First-principles data

Task: estimate the optB88-vdW result for AtO2Sb (No. 63) (biaxially strained by -2% in the (001) plane) (remark: doubtful: it relaxed to a cell whose proportions differ from the given one's by over 8%).
Answer: volume 23.1 Å³ per atom

Q: What does r²SCAN give for C6MoNbSi4 (No. 25)?
A: The volume is 11.4 Å³ per atom.